{"formula": "intermetallic HfZr2", "sg": "No. 191", "case": "under biaxial strain of -0.5% in the (0001) plane", "xc": "SevenNet-l3i5 (machine-learned potential)", "V/N [A^3/atom]": 22}
{"formula": "intermetallic NbAu5", "sg": "No. 65", "case": "ε_[001] = -1.6%, uniaxial", "xc": "MACE-MPA-0 (machine-learned potential)", "remark": "doubtful: it relaxed to a cell whose proportions differ from the given one's by over 8%", "frequency of the lowest Γ-point optical mode (negative values denote imaginary frequencies) [cm-1]": 57.52}
{"formula": "intermetallic Y3OsZn2", "sg": "No. 123", "xc": "HSE06", "DOS near E_F (about ±0.2 eV) [states/eV per atom]": 0.613, "arithmetic mean of the Voigt and Reuss shear moduli [GPa]": 45.19, "isotropic Young's modulus in the Voigt–Reuss–Hill (VRH) scheme [GPa]": 113.4, "elastic stiffness coefficient c11 [GPa]": 150.1, "elastic stiffness coefficient c12 [GPa]": 45.84, "elastic stiffness coefficient c13 [GPa]": 54.25}
{"formula": "NaS2F2", "sg": "No. 12", "xc": "HSE06", "remark": "without LO-TO splitting", "maximum zone-center phonon frequency (no LO-TO splitting) [cm-1]": 793}
{"formula": "MgZn2S2Se", "sg": "No. 119", "xc": "PBEsol", "bulk modulus [GPa]": 67}
{"formula": "La2GaFeO6 (lanthanum gallium iron oxide)", "sg": "No. 148", "xc": "PBEsol", "remark": "not the ground state", "largest local spin magnetic moment μ_spin [μ_B]": 3.863}
{"formula": "intermetallic NbW2Au3", "sg": "No. 123", "xc": "r2SCAN+SOC", "V/N [A^3/atom]": 17}
{"formula": "LaYCo", "sg": "Immm", "case": "at 4 GPa", "xc": "PBEsol", "V/N [A^3/atom]": 23}
{"formula": "CsRbCu2BrCl3", "sg": "No. 8", "xc": "PBEsol+D3(BJ)", "harmonic mean of the directional hole effective masses [m0]": 2.205}
{"formula": "HfZrRh2P2 (hafnium zirconium rhodium phosphide)", "sg": "No. 160", "xc": "PBEsol", "bulk modulus [GPa]": 177}
{"formula": "Tl2O6BrCl", "sg": "No. 160", "xc": "MACE-MPA-0 (machine-learned potential)", "remark": "doubtful: it relaxed to a cell whose proportions differ from the given one's by over 8%", "bulk modulus [GPa]": 18}
{"formula": "CdSb2 (cadmium antimonide)", "sg": "No. 96", "xc": "PBEsol", "computed direct band gap [eV]": 0.570}